Calculated properties

formula, space group, method, bulk modulus K [GPa]
Cd2Mg3ZnS6, Cm, GGA-PBEsol, 62